DFT results

crystal; space group; functional; result
MoVP; P-62m; PBEsol; "density 7.615 g cm⁻³; average nearest-neighbor distance 2.422 angstrom; unit-cell edge length a 6.497 angstrom; lattice parameter c 3.183 angstrom; average distance from the Mo site to its 11 nearest neighbors 2.668 angstrom"
Li₂GeSe₂Te; Imm2; r2SCAN; "density 3.986 g cm⁻³; average nearest-neighbor distance 2.442 angstrom; unit-cell edge length a 4.124 angstrom; lattice parameter b 12.29 angstrom; lattice parameter c 6.118 angstrom; average distance from the Li site to its 4 nearest neighbors 2.608 angstrom"
NaMgSb; F-43m; r2SCAN; "density 3.368 g cm⁻³; average nearest-neighbor distance 3.003 angstrom; unit-cell edge length a 6.934 angstrom; average distance from the Mg site to its 4 nearest neighbors 3.003 angstrom"
TaTi2N3; P63mc; r2SCAN; "density 7.121 g cm⁻³; average nearest-neighbor distance 1.928 angstrom; unit-cell edge length a 3.220 angstrom; lattice parameter c 16.56 angstrom; average distance from the Ti site to its 4 nearest neighbors 1.951 angstrom"
Ti2Pt2PbSi; R3m; r2SCAN; "density 10.60 g cm⁻³; average nearest-neighbor distance 2.539 angstrom; unit-cell edge length a 4.266 angstrom; lattice parameter c 21.50 angstrom; average distance from the Pb site to its 4 nearest neighbors 2.738 angstrom"
VCr₂; Fd-3m; r2SCAN; "density 6.952 g cm⁻³; average nearest-neighbor distance 2.492 angstrom; unit-cell edge length a 6.665 angstrom; average distance from the V site to its 16 nearest neighbors 2.794 angstrom"
Ba2ZnCuAl6; R-3m; r2SCAN; "density 4.046 g cm⁻³; average nearest-neighbor distance 2.730 angstrom; unit-cell edge length a 6.721 angstrom; lattice parameter c 17.80 angstrom; average distance from the Zn site to its 6 nearest neighbors 2.512 angstrom"
YAgSi; P-6m2; PBEsol; "density 6.351 g cm⁻³; average nearest-neighbor distance 2.707 angstrom; unit-cell edge length a 4.359 angstrom; lattice parameter c 3.572 angstrom; average distance from the Ag site to its 3 nearest neighbors 2.517 angstrom"
MoSn₂Se₆; C2/m; r2SCAN+rVV10; "density 5.926 g cm⁻³; average nearest-neighbor distance 2.639 angstrom; unit-cell edge length a 13.88 angstrom; lattice parameter b 3.703 angstrom; lattice parameter c 9.064 angstrom; interaxial angle β in the conventional cell 103.9 degrees"
Sr2PtZn; P4/mmm; r2SCAN; "density 6.778 g cm⁻³; average nearest-neighbor distance 3.225 angstrom; unit-cell edge length a 3.782 angstrom; lattice parameter c 7.463 angstrom; shortest Pt nearest-neighbor distance 3.188 angstrom"
Mg₂Rh₄AlSi; P4/mmm; r2SCAN; "density 7.958 g cm⁻³; average nearest-neighbor distance 2.583 angstrom; unit-cell edge length a 4.232 angstrom; lattice parameter c 6.004 angstrom; average distance from the Al site to its 8 nearest neighbors 2.617 angstrom"
MgAgZn₂; I4/mmm; r2SCAN; "density 6.813 g cm⁻³; average nearest-neighbor distance 2.822 angstrom; unit-cell edge length a 4.025 angstrom; lattice parameter c 7.912 angstrom; average distance from the Ag site to its 12 nearest neighbors 2.830 angstrom"
ordered HgS₀.₂₅Te₀.₇₅; R3m; r2SCAN; "density 7.645 g cm⁻³; average nearest-neighbor distance 2.739 angstrom; unit-cell edge length a 4.540 angstrom; lattice parameter c 44.43 angstrom; average distance from the Hg site to its 4 nearest neighbors 2.783 angstrom"
LaZn₃; Pmmn; r2SCAN; "density 6.696 g cm⁻³; average nearest-neighbor distance 2.742 angstrom; unit-cell edge length a 4.280 angstrom; lattice parameter b 6.503 angstrom; lattice parameter c 5.971 angstrom; avg. 1NN shell distance (Zn site) 2.887 angstrom"
Ti₄CN₃; P-3m1; r2SCAN; "density 5.272 g cm⁻³; average nearest-neighbor distance 2.117 angstrom; unit-cell edge length a 2.953 angstrom; lattice parameter c 10.24 angstrom; average distance from the Ti site to its 6 nearest neighbors 2.132 angstrom"
Ti₄PdInC₂; P-6m2; r2SCAN; "density 6.462 g cm⁻³; average nearest-neighbor distance 2.305 angstrom; unit-cell edge length a 3.075 angstrom; lattice parameter c 13.71 angstrom; average distance from the Pd site to its 12 nearest neighbors 2.915 angstrom"